Calculated properties

crystal & symmetry & system & functional & result \\
\hline
S8Se2Sn4V & P3m1 & - & r2SCAN+rVV10 & density of electronic states g(E) within roughly 0.4 eV on either side of the Fermi level 0.183 states/eV per atom; spin polarisation in the vicinity of the Fermi level 67.24 %; largest atomic spin magnetic moment 1.421 μB \\
AsCu3Te4 & Pmn21 & - & r2SCAN meta-GGA & density of electronic states g(E) within roughly 0.4 eV on either side of the Fermi level 0.398 states/eV per atom \\
Mn6B2Si & Immm & -2.4% biaxial strain in the (100) plane & DFT (PBEsol) & density of electronic states g(E) within roughly 0.4 eV on either side of the Fermi level 1.070 states/eV per atom; strain energy Es 19.09 meV per atom; mean in-plane normal stress in the tension-positive convention -13.67 GPa \\
Cr2CuNi & P4/mmm & - & DFT-LDA & density of electronic states g(E) within roughly 0.4 eV on either side of the Fermi level 1.105 states/eV per atom; largest atomic spin magnetic moment 0.614 μB; spin-orbit-induced magnetic anisotropy energy (positive for an easy axis) 0.005 meV per atom; MCA energy density (+ easy axis, − easy plane) 0.075 MJ/m³; orbital moment of the most magnetic element -0.001 μB \\